First-principles data

When Ca2PbGeCl8 (space group P2/m) is calculated with r²SCAN+rVV10, the closest Ge–Cl contact distance is 2.67 angstrom, the closest Ca–Cl contact distance is 2.73 angstrom and the closest Pb–Cl contact distance is 2.86 angstrom.
We ran r²SCAN+U+rVV10 on monoclinic NpCuBr₆ (space group C2) and found that its closest Cu–Br contact distance is 2.40 angstrom and its closest Np–Br contact distance is 2.67 angstrom.
When monoclinic ordered Ba₃SiI₁.₅Cl₀.₅ (space group C2/m) is calculated with r²SCAN+rVV10, the closest Ba–Si contact distance is 3.04 angstrom, the closest Ba–Cl contact distance is 3.32 angstrom and the closest Ba–I contact distance is 3.62 angstrom.
When orthorhombic Y₂OSe₂ (space group Ibam) is calculated with r2SCAN, the closest Y–O contact distance is 2.27 angstrom and the closest Y–Se contact distance is 2.85 angstrom.
When monoclinic Sn₂SiSe₄ (space group Cm) is calculated with r²SCAN+rVV10, the closest Si–Se contact distance is 2.25 angstrom and the closest Sn–Se contact distance is 2.81 angstrom.
When tetragonal Rh₄SrP₂ (space group P4₂/mnm) is calculated with r2SCAN, the closest Rh–P contact distance is 2.41 angstrom and the closest Sr–P contact distance is 2.93 angstrom.
When rhombohedral Ga₄Ir₂RuSr (space group R-3m) is calculated with r2SCAN, the closest Ir–Ga contact distance is 2.52 angstrom, the closest Ru–Ga contact distance is 2.52 angstrom and the closest Sr–Ga contact distance is 3.20 angstrom.
When orthorhombic YTeSe (space group Immm) is calculated with r²SCAN+rVV10, the closest Y–Se contact distance is 2.79 angstrom and the Te–Te nearest-neighbor distance is 2.85 angstrom.
When cubic Zn₂Ni₆Zr₃ (space group Im-3m) is calculated with r2SCAN, the closest Ni–Zn contact distance is 2.42 angstrom and the closest Zr–Ni contact distance is 2.63 angstrom.
When rhombohedral Co₂PbCsBr₈ (space group R-3) is calculated with r²SCAN+U+rVV10, the closest Co–Br contact distance is 2.35 angstrom, the closest Pb–Br contact distance is 2.90 angstrom and the closest Cs–Br contact distance is 3.83 angstrom.
When orthorhombic Mn₂Y₅C₇ (space group Cmmm) is calculated with r2SCAN, the C–C nearest-neighbor distance is 1.34 angstrom, the closest Mn–C contact distance is 2.05 angstrom and the closest Y–C contact distance is 2.30 angstrom.
When trigonal InNi₂S₃ (space group P-3m1) is calculated with r2SCAN, the closest Ni–S contact distance is 2.23 angstrom and the closest In–S contact distance is 2.72 angstrom.
When monoclinic Na₂CrCO₇S (space group P2₁/m) is calculated with r²SCAN+U, the closest C–O contact distance is 1.25 angstrom, the closest S–O contact distance is 1.46 angstrom, the closest Cr–O contact distance is 2.03 angstrom and the closest Na–O contact distance is 2.29 angstrom.
We ran r2SCAN on tetragonal AgVZr₂ (space group P4/mmm) and found that its closest Zr–V contact distance is 2.88 angstrom and its closest Zr–Ag contact distance is 3.02 angstrom.
When monoclinic SnZrK₂Se₄ (space group P2/m) is calculated with r²SCAN+rVV10, the closest Zr–Se contact distance is 2.69 angstrom, the closest Sn–Se contact distance is 2.93 angstrom and the closest K–Se contact distance is 3.17 angstrom.
We ran r2SCAN on monoclinic Zn₂Au₃Ag₂ (space group C2/m) and found that its closest Ag–Zn contact distance is 2.76 angstrom and its closest Au–Zn contact distance is 2.76 angstrom.
When monoclinic GaAu₃Ca₂ (space group Cm) is calculated with r2SCAN, the closest Au–Ga contact distance is 2.57 angstrom and the closest Ca–Au contact distance is 3.05 angstrom.
When tetragonal GaIn₂F₅ (space group I4mm) is calculated with r²SCAN+rVV10, the closest Ga–F contact distance is 1.79 angstrom and the closest In–F contact distance is 2.54 angstrom.
We ran r²SCAN+rVV10 on monoclinic Mn₂NiTe₃ (space group P2₁/m) and found that its closest Ni–Te contact distance is 2.53 angstrom, its closest Mn–Te contact distance is 2.67 angstrom and its closest Ni–Mn contact distance is 2.67 angstrom.
We ran r2SCAN on monoclinic In₃ScLi₄Si₈O₂₄ (space group P2) and found that its closest Si–O contact distance is 1.60 angstrom, its closest Li–O contact distance is 2.00 angstrom, its closest Sc–O contact distance is 2.01 angstrom and its closest In–O contact distance is 2.09 angstrom.
We ran r²SCAN+U on orthorhombic MoGaLi₂F₈ (space group Cmmm) and found that its closest Ga–F contact distance is 1.84 angstrom, its closest Li–F contact distance is 2.01 angstrom and its closest Mo–F contact distance is 2.02 angstrom.
When monoclinic PtTeI₂ (space group P2₁/m) is calculated with r²SCAN+rVV10, the closest Pt–Te contact distance is 2.60 angstrom, the closest Pt–I contact distance is 2.76 angstrom and the closest Te–I contact distance is 3.17 angstrom.
When orthorhombic In₂AgMg₄ (space group Cmmm) is calculated with r2SCAN, the closest Mg–Ag contact distance is 2.90 angstrom and the closest Mg–In contact distance is 2.95 angstrom.
When monoclinic LaK₃F₇ (space group Cm) is calculated with r2SCAN, the closest La–F contact distance is 2.31 angstrom and the closest K–F contact distance is 2.62 angstrom.
When tetragonal CuRh₃Y₂Si₄ (space group P-4m2) is calculated with r2SCAN, the closest Rh–Si contact distance is 2.37 angstrom, the closest Cu–Si contact distance is 2.42 angstrom and the closest Y–Rh contact distance is 3.11 angstrom.
We ran r2SCAN on Zr4Ni3Pt (space group Pmm2) and found that its Ni–Ni nearest-neighbor distance is 2.64 angstrom, its closest Zr–Ni contact distance is 2.70 angstrom and its closest Zr–Pt contact distance is 2.72 angstrom.
When monoclinic Ga₂Zn₆Ag₃ (space group C2/m) is calculated with r2SCAN, the closest Zn–Ga contact distance is 2.50 angstrom, the closest Ag–Zn contact distance is 2.63 angstrom and the Zn–Zn nearest-neighbor distance is 2.67 angstrom.
When rhombohedral SrLiTeBr (space group R-3m) is calculated with r²SCAN+rVV10, the closest Li–Te contact distance is 2.80 angstrom and the closest Sr–Br contact distance is 3.05 angstrom.
We ran r2SCAN on rhombohedral Al₄AgYGe₂ (space group R-3m) and found that its closest Ag–Al contact distance is 2.56 angstrom, its closest Al–Ge contact distance is 2.58 angstrom and its closest Y–Ge contact distance is 2.98 angstrom.
When O-AlNbTi₂ is calculated with r2SCAN, the closest Ti–Nb contact distance is 2.75 angstrom and the closest Ti–Al contact distance is 2.78 angstrom.
When Ba2UCu2As4 (space group C2/m) is calculated with r²SCAN+rVV10, the closest Cu–As contact distance is 2.46 angstrom, the closest U–As contact distance is 2.83 angstrom and the closest Ba–As contact distance is 3.30 angstrom.
When BaSrNH (space group R3m) is calculated with r2SCAN, the closest Sr–N contact distance is 2.64 angstrom, the closest Ba–N contact distance is 2.68 angstrom and the closest Sr–H contact distance is 2.77 angstrom.